At the r²SCAN+rVV10 level, Br₂O₂Os [I4/mmm, No. 139] shows a layer strain upon isolation from the bulk of 0.0 %, a bulk interlayer spacing of 7.53 Å and a closest interlayer contact distance of 3.65 Å.